At the rVV10 level, the (10-10) face of hexagonal GaTi2 (space group P63/mmc, no. 194) (15.5 Å thin film) shows a density of states within about 0.2 eV of the Fermi energy of 1.415 states/eV per atom.

According to PBE+D3(BJ), a two-dimensional structure of rhombohedral GaSbSe2Te (space group R3m, no. 160) (2-layer) has a cleavage energy E_cl of 0.40 J/m^2.